Computed values

Compound & Space group & System & Theory & Remark & Result & measured \\
\hline
beta-carborundum & - & - & HSE06 & - & calculated band gap 2.3 eV & band gap = 2.2 eV (β (cubic, diamond-type)) \\
CdHg4Te5 & R3m & (11-20) surface, 4.6 Å film & LDA & doubtful: it includes the strain energy of another functional's geometry & surface energy σ 0.2 J/m^2 & - \\
tetragonal SrAuSi$_3$ & I4mm & (100) surface, 6.6 Å slab & LDA & doubtful: it includes the strain energy of another functional's geometry & surface energy σ 1.1 J/m^2 & - \\
monoclinic Al$_2$TaNbO$_8$ & Cm & - & SevenNet-l3i5 (machine-learned potential) & - & V/N 12 Å³ per atom & - \\
CdZnS2 & R3m & (11-20) surface, 3.9 Å film & PBE & - & ionization potential 6.0 eV & - \\
GaSe (gallium(II) selenide) & - & Zn dopant on a Ga site in a sheet, 1 out of 18 & PBEsol & - & a 3.771 Å; vertical distance between the top and bottom atoms 4.837 Å; avg. dopant–NN distance (4 neighbors) 2.436 Å; relative change in area per atom 0.887 % & - \\
tetragonal LiTiO$_2$ & I4$_1$/amd & (100) surface, 6.1 Å slab & PBE & - & workfunction 2.4 eV & - \\
tetragonal RuCuAl$_4$ & I422 & (100) surface, 9.0 Å slab & PBE & - & average nearest-neighbor distance ⟨d$_{NN}$⟩ 2.526 Å; distance between the top and bottom atomic planes of the slab 7.412 Å; shortest interatomic distance d$_{min}$ 2.497 Å & - \\
clinopyroxene MgGeO3 & C2/c & (001) surface, 7.6 Å film & PBEsol & - & ionization potential 6.6 eV & - \\
rhombohedral Ga$_4$C$_3$ & R$\bar{3}$m & - & PBEsol & - & calculated highest occupied to lowest unoccupied eigenvalue gap 0.195 eV & - \\
rhombohedral In$_2$Al$_3$As$_4$Sb & R3m & - & PET-OMat-S (machine-learned potential) & - & minimum optical phonon frequency ω$_{min}$ at the Γ point (imaginary modes negative) 33.01 1/cm & - \\
monoclinic Co$_6$Pd & C2/m & (100) surface, 8.4 Å slab & vdW-DF-C09 & doubtful: it includes the strain energy of another functional's geometry & surface energy σ 3.0 J/m^2 & - \\